Calculated properties

When tetragonal zinc diphosphide is calculated with r2SCAN, the mean Bader basin volume (Zn) is 15.2 Å³ and the mean Bader basin volume (P) is 21.9 Å³. We ran r2SCAN on Ag13Ga2 (P-1, No. 2) and found that its mean Bader basin volume (Ag) is 17.3 Å³ and its mean Bader basin volume (Ga) is 15.6 Å³. When YMg5Pt2 (Immm) is calculated with r2SCAN, the mean Bader basin volume (Y) is 18.0 Å³, the mean Bader basin volume (Mg) is 9.6 Å³ and the mean Bader basin volume (Pt) is 50.4 Å³. When Ni2HTeO6 (P1, No. 1) is calculated with r²SCAN+U, the mean Bader basin volume (Ni) is 8.4 Å³, the mean Bader basin volume (H) is 2.3 Å³, the mean Bader basin volume (Te) is 8.7 Å³ and the mean Bader basin volume (O) is 12.7 Å³. When LaCo2SbAs (P4/nmm, No. 129) is calculated with r2SCAN, the mean Bader basin volume (La) is 20.9 Å³, the mean Bader basin volume (Co) is 14.2 Å³, the mean Bader basin volume (Sb) is 25.2 Å³ and the mean Bader basin volume (As) is 18.5 Å³. We ran r²SCAN+rVV10 on Cs2NaTl3I6 (C2/m, No. 12) and found that its mean Bader basin volume (Cs) is 40.2 Å³, its mean Bader basin volume (Na) is 11.4 Å³, its mean Bader basin volume (Tl) is 35.5 Å³ and its mean Bader basin volume (I) is 56.2 Å³. When TmCu4Al8 (I4/mmm, No. 139) is calculated with r2SCAN, the mean Bader basin volume (Tm) is 16.0 Å³, the mean Bader basin volume (Cu) is 18.5 Å³ and the mean Bader basin volume (Al) is 12.9 Å³. We ran r2SCAN on HfSnSb (P4/nmm, No. 129) and found that its mean Bader basin volume (Hf) is 16.1 Å³, its mean Bader basin volume (Sn) is 24.5 Å³ and its mean Bader basin volume (Sb) is 30.1 Å³. We ran r2SCAN on Mg14ZrBi (P-6m2, No. 187) and found that its mean Bader basin volume (Mg) is 17.0 Å³, its mean Bader basin volume (Zr) is 74.9 Å³ and its mean Bader basin volume (Bi) is 52.1 Å³. When Ba2AlNbO6 (barium aluminum niobate) (R-3m, No. 166) is calculated with r2SCAN, the mean Bader basin volume (Ba) is 21.7 Å³, the mean Bader basin volume (Al) is 3.3 Å³, the mean Bader basin volume (Nb) is 8.8 Å³ and the mean Bader basin volume (O) is 13.2 Å³. When Ti7Zn (I4/mmm, No. 139) is calculated with r2SCAN, the mean Bader basin volume (Ti) is 16.0 Å³ and the mean Bader basin volume (Zn) is 22.3 Å³. When HfCrZn4 (F-43m, No. 216) is calculated with r2SCAN, the mean Bader basin volume (Hf) is 15.6 Å³, the mean Bader basin volume (Cr) is 14.8 Å³ and the mean Bader basin volume (Zn) is 14.8 Å³. When KBeTiTe3 (P21/m) is calculated with r²SCAN+rVV10, the mean Bader basin volume (K) is 21.9 Å³, the mean Bader basin volume (Be) is 3.0 Å³, the mean Bader basin volume (Ti) is 12.0 Å³ and the mean Bader basin volume (Te) is 44.1 Å³. We ran r2SCAN on Pd6Au5Sb (Immm, No. 71) and found that its mean Bader basin volume (Pd) is 15.5 Å³, its mean Bader basin volume (Au) is 17.8 Å³ and its mean Bader basin volume (Sb) is 16.1 Å³. We ran r²SCAN+rVV10 on K2TlPaS4 (P2/m) and found that its mean Bader basin volume (K) is 22.0 Å³, its mean Bader basin volume (Tl) is 30.4 Å³, its mean Bader basin volume (Pa) is 19.4 Å³ and its mean Bader basin volume (S) is 33.1 Å³. We ran r2SCAN on NiPd6Al (Cmmm, No. 65) and found that its mean Bader basin volume (Ni) is 11.2 Å³, its mean Bader basin volume (Pd) is 16.3 Å³ and its mean Bader basin volume (Al) is 6.2 Å³. When Zr3WN6 (Cmc21, No. 36) is calculated with r2SCAN, the mean Bader basin volume (Zr) is 10.9 Å³, the mean Bader basin volume (W) is 11.8 Å³ and the mean Bader basin volume (N) is 13.4 Å³. When NbNiIrGa (I-4m2) is calculated with r2SCAN, the mean Bader basin volume (Nb) is 12.5 Å³, the mean Bader basin volume (Ni) is 12.1 Å³, the mean Bader basin volume (Ir) is 20.0 Å³ and the mean Bader basin volume (Ga) is 12.3 Å³. We ran r2SCAN on Pd9PtSn2 (P4/mmm, No. 123) and found that its mean Bader basin volume (Pd) is 15.6 Å³, its mean Bader basin volume (Pt) is 17.5 Å³ and its mean Bader basin volume (Sn) is 15.2 Å³. We ran r²SCAN+rVV10 on NiPd3Se8 (C2/m, No. 12) and found that its mean Bader basin volume (Ni) is 10.7 Å³, its mean Bader basin volume (Pd) is 15.8 Å³ and its mean Bader basin volume (Se) is 21.9 Å³. When Cs5InCl6 (C2/m) is calculated with r²SCAN+rVV10, the mean Bader basin volume (Cs) is 39.5 Å³, the mean Bader basin volume (In) is 34.1 Å³ and the mean Bader basin volume (Cl) is 38.4 Å³. When MgZr2As2 (P4/mbm, No. 127) is calculated with r2SCAN, the mean Bader basin volume (Mg) is 9.8 Å³, the mean Bader basin volume (Zr) is 16.3 Å³ and the mean Bader basin volume (As) is 27.4 Å³. When Li2PaMoO6 (P-1) is calculated with r2SCAN, the mean Bader basin volume (Li) is 3.0 Å³, the mean Bader basin volume (Pa) is 16.0 Å³, the mean Bader basin volume (Mo) is 9.3 Å³ and the mean Bader basin volume (O) is 14.2 Å³. We ran r²SCAN+rVV10 on Rb4PaNp3S8 (R-3m, No. 166) and found that its mean Bader basin volume (Rb) is 27.4 Å³, its mean Bader basin volume (Pa) is 20.9 Å³, its mean Bader basin volume (Np) is 21.6 Å³ and its mean Bader basin volume (S) is 31.8 Å³. We ran r2SCAN on Na3SbO4 (sodium orthoantimonate) (P2/c, No. 13) and found that its mean Bader basin volume (Na) is 8.0 Å³, its mean Bader basin volume (Sb) is 9.5 Å³ and its mean Bader basin volume (O) is 15.8 Å³. When InSb2Se3 (P-3m1, No. 164) is calculated with r²SCAN+rVV10, the mean Bader basin volume (In) is 17.9 Å³, the mean Bader basin volume (Sb) is 27.6 Å³ and the mean Bader basin volume (Se) is 30.7 Å³. When HfTeS (C2/m, No. 12) is calculated with r²SCAN+rVV10, the mean Bader basin volume (Hf) is 13.4 Å³, the mean Bader basin volume (Te) is 40.2 Å³ and the mean Bader basin volume (S) is 29.8 Å³. We ran r²SCAN+rVV10 on La2CoSe (Cmcm) and found that its mean Bader basin volume (La) is 25.9 Å³, its mean Bader basin volume (Co) is 25.3 Å³ and its mean Bader basin volume (Se) is 32.1 Å³. We ran r2SCAN on TaNb5C4 (C2/m, No. 12) and found that its mean Bader basin volume (Ta) is 10.6 Å³, its mean Bader basin volume (Nb) is 14.9 Å³ and its mean Bader basin volume (C) is 11.3 Å³. We ran r2SCAN on Rb2NaCo(CN)6 (P21/c, No. 14) and found that its mean Bader basin volume (Rb) is 28.9 Å³, its mean Bader basin volume (Na) is 8.8 Å³, its mean Bader basin volume (Co) is 7.7 Å³, its mean Bader basin volume (C) is 10.6 Å³ and its mean Bader basin volume (N) is 23.8 Å³. When Rb4TlCl5 (I4/m, No. 87) is calculated with r²SCAN+rVV10, the mean Bader basin volume (Rb) is 28.6 Å³, the mean Bader basin volume (Tl) is 33.8 Å³ and the mean Bader basin volume (Cl) is 38.3 Å³. When BaMgPd (Cmcm, No. 63) is calculated with r²SCAN+rVV10, the mean Bader basin volume (Ba) is 38.0 Å³, the mean Bader basin volume (Mg) is 7.6 Å³ and the mean Bader basin volume (Pd) is 46.5 Å³.